First-principles data

r²SCAN predicts that Ca2Pd3GaAl4 (P-4m2) has a Pd 4d orbital occupancy per atom of 9.4, a centre of gravity of the occupied Pd 4d states with respect to the Fermi energy of -3.72 eV, a Ga 4s orbital occupancy per atom of 1.1, a centre of gravity of the occupied Ga 4s states with respect to the Fermi energy of -6.88 eV, a Ga 4p orbital occupancy per atom of 2.6 and a centre of gravity of the occupied Ga 4p states with respect to the Fermi energy of -3.22 eV.